Calculated properties

When Np2ONS (P3m1) is calculated with r2SCAN shifted to the HSE06 gap, the long-wavelength refractive index is 3.46, the optical permittivity ε_opt is 11.9, the 589 nm refractive index is 2.76, the birefringence Δn at long wavelengths is 0.242, the optical anisotropy Δn (589 nm) is 0.717 and the E_onset (direct absorption, α = 1/μm) is 1.25 eV.
We ran r2SCAN+rVV10 shifted to the HSE06 gap on C9H9N3O2S2 (P-1) and found that its long-wavelength refractive index is 1.81, its optical permittivity ε_opt is 3.29, its 589 nm refractive index is 1.86, its birefringence Δn at long wavelengths is 0.263, its optical anisotropy Δn (589 nm) is 0.297 and its Abbe number is 24.
When Na3Pb2USe6 (C2/m) is calculated with r2SCAN+rVV10 shifted to the HSE06 gap, the long-wavelength refractive index is 2.71, the optical permittivity ε_opt is 7.37, the 589 nm refractive index is 3.10, the birefringence Δn at long wavelengths is 0.268, the optical anisotropy Δn (589 nm) is 0.465 and the E_onset (direct absorption, α = 1/μm) is 1.89 eV.
When SrFeCmO4 (I4mm) is calculated with r2SCAN+U shifted to the HSE06 gap, the long-wavelength refractive index is 2.16, the optical permittivity ε_opt is 4.65, the 589 nm refractive index is 2.23, the birefringence Δn at long wavelengths is 0.007, the optical anisotropy Δn (589 nm) is 0.004 and the Abbe number is 22.
We ran r2SCAN shifted to the HSE06 gap on CuCNH2S2 (P212121) and found that its long-wavelength refractive index is 2.26, its optical permittivity ε_opt is 5.12, its 589 nm refractive index is 2.45, its birefringence Δn at long wavelengths is 0.398, its optical anisotropy Δn (589 nm) is 0.549 and its Abbe number is 6.7.
We ran r2SCAN shifted to the HSE06 gap on Sb3O4F (P2_1/c) and found that its long-wavelength refractive index is 2.03, its optical permittivity ε_opt is 4.12, its 589 nm refractive index is 2.10, its birefringence Δn at long wavelengths is 0.052, its optical anisotropy Δn (589 nm) is 0.062 and its Abbe number is 21.
When Tl3Tm2ScS6 (C2/m) is calculated with r2SCAN shifted to the HSE06 gap, the long-wavelength refractive index is 2.63, the optical permittivity ε_opt is 6.89, the 589 nm refractive index is 2.83, the birefringence Δn at long wavelengths is 0.107, the optical anisotropy Δn (589 nm) is 0.140 and the E_onset (direct absorption, α = 1/μm) is 3.04 eV.
When Rb2AgInBr6 (P2_1/c) is calculated with r2SCAN+rVV10 shifted to the HSE06 gap, the long-wavelength refractive index is 1.98, the optical permittivity ε_opt is 3.92, the 589 nm refractive index is 2.11, the birefringence Δn at long wavelengths is 0.010, the optical anisotropy Δn (589 nm) is 0.020 and the E_onset (direct absorption, α = 1/μm) is 2.53 eV.